Calculated properties

formula  case  method  result
aqueous [Ru(NO2)(H2O)5]²⁺  octahedral, doublet, ligand bound by 1 N; ligand, in any protonation state: nitrite  B3LYP-D4/C-PCM with no outer waters  d(O–H) of the most positively charged hydrogen 0.975 Å; vibrational ZPE 369.4 kJ/mol; coordination number of Ru 6
aqueous species Ga(CH<sub>5</sub>N)(H<sub>2</sub>O)<sub>5</sub>³⁺  octahedral, singlet, ligand bound by 1 amine N; ligand, in any protonation state: methylamine  B3LYP-D4/C-PCM with no outer waters  d(O–H) of the most positively charged hydrogen 0.974 Å; vibrational ZPE 512.4 kJ/mol; coordination number of Ga 6
aqueous [MoF2(OH)2(H2O)2]⁻  octahedral, quartet  B3LYP-D4/C-PCM with no outer waters  d(O–H) of the most positively charged hydrogen 0.972 Å; vibrational ZPE 200.7 kJ/mol; coordination number of Mo 6
[RuF4(OH)(H2O)]2- (solvent: water)  octahedral structure, 2S + 1 = 2  B3LYP-D4/C-PCM with no outer waters  d(O–H) of the most positively charged hydrogen 0.972 Å; vibrational ZPE 117.2 kJ/mol; coordination number of Ru 6
aqueous [Hf(C5H7O2)(OH)(H2O)4]²⁺  pentagonal bipyramidal, singlet, ligand bound by 2 carbonyl O; ligand, in any protonation state: acetylacetonate  B3LYP-D4/C-PCM with no outer waters  d(O–H) of the most positively charged hydrogen 0.972 Å; vibrational ZPE 583.1 kJ/mol; coordination number of Hf 7
[SnF<sub>2</sub>(OH)<sub>3</sub>(H<sub>2</sub>O)]⁻ in aqueous solution  octahedral, spin multiplicity 1  B3LYP-D4/C-PCM with no outer waters  d(O–H) of the most positively charged hydrogen 0.973 Å; vibrational ZPE 173.9 kJ/mol; coordination number of Sn 6
[Y(HO<sub>2</sub>)<sub>2</sub>(H<sub>2</sub>O)<sub>5</sub>]⁺(aq)  distorted tricapped trigonal prismatic, singlet, ligand bound by 2 O and 2 OH, protonated at coordinated O ×2; ligand, in any protonation state: peroxide  B3LYP-D4/C-PCM with no outer waters  d(O–H) of the most positively charged hydrogen 0.971 Å; vibrational ZPE 400.4 kJ/mol; coordination number of Y 9
[RhCl(H2O)5]2+ (solvent: water)  octahedrally coordinated, singlet spin state  B3LYP-D4/C-PCM with no outer waters  d(O–H) of the most positively charged hydrogen 0.976 Å; vibrational ZPE 343.6 kJ/mol; coordination number of Rh 6
uncharged aqueous species [Ca(SO<sub>4</sub>)(H<sub>2</sub>O)<sub>5</sub>]  distorted pentagonal bipyramidal, singlet, ligand bound by 2 sulfuryl O; ligand, in any protonation state: sulfate  B3LYP-D4/C-PCM with no outer waters  d(O–H) of the most positively charged hydrogen 0.970 Å; vibrational ZPE 353.6 kJ/mol; coordination number of Ca 7
uncharged aqueous species [Zr(CH<sub>4</sub>N<sub>2</sub>O)(OH)<sub>4</sub>(H<sub>2</sub>O)]  distorted octahedral, singlet, ligand bound by 1 carbonyl O; ligand, in any protonation state: urea  B3LYP-D4/C-PCM with no outer waters  d(O–H) of the most positively charged hydrogen 0.970 Å; vibrational ZPE 356.0 kJ/mol; coordination number of Zr 6
uncharged aqueous species [CrF<sub>5</sub>(OH)]  octahedral, spin multiplicity 1  B3LYP-D4/C-PCM with no outer waters  d(O–H) of the most positively charged hydrogen 0.991 Å; vibrational ZPE 64.4 kJ/mol; coordination number of Cr 6
[Ce(H<sub>2</sub>PO<sub>4</sub>)(OH)(H<sub>2</sub>O)<sub>6</sub>]²⁺ dissolved in water  dodecahedral, singlet, ligand bound by 1 phosphoryl O, protonated at phosphoryl O ×2; ligand, in any protonation state: phosphate  B3LYP-D4/C-PCM with no outer waters  d(O–H) of the most positively charged hydrogen 0.973 Å; vibrational ZPE 515.4 kJ/mol; coordination number of Ce 8
[P(OH)<sub>4</sub>]⁺(aq)  tetrahedral shape, 2S + 1 = 1  B3LYP-D4/C-PCM with no outer waters  d(O–H) of the most positively charged hydrogen 0.978 Å; vibrational ZPE 154.0 kJ/mol; harmonic vibrational wavenumber of the in-phase P–ligand stretch 869 cm⁻¹; coordination number of P 4
uncharged aqueous species [Al(C<sub>6</sub>H<sub>5</sub>O<sub>7</sub>)(H<sub>2</sub>O)<sub>3</sub>]  octahedral, singlet, ligand bound by 1 alcohol O and 2 carboxyl O, protonated at carboxyl O; ligand, in any protonation state: citrate  B3LYP-D4/C-PCM with no outer waters  d(O–H) of the most positively charged hydrogen 0.972 Å; vibrational ZPE 513.5 kJ/mol; coordination number of Al 6
[Ru(NH<sub>2</sub>OH)(H<sub>2</sub>O)<sub>5</sub>]²⁺ dissolved in water  octahedral, singlet, ligand bound by 1 amine N, protonated at O on N; ligand, in any protonation state: hydroxylamine  B3LYP-D4/C-PCM with no outer waters  d(O–H) of the most positively charged hydrogen 0.972 Å; vibrational ZPE 446.2 kJ/mol; coordination number of Ru 6
aqueous [Fe(C3H6NO3)(H2O)4]²⁺  octahedral, sextet, ligand bound by 1 alcohol O and 1 carboxyl O, protonated at amine N; ligand, in any protonation state: L-serinate  B3LYP-D4/C-PCM with no outer waters  d(O–H) of the most positively charged hydrogen 0.972 Å; vibrational ZPE 534.0 kJ/mol; coordination number of Fe 6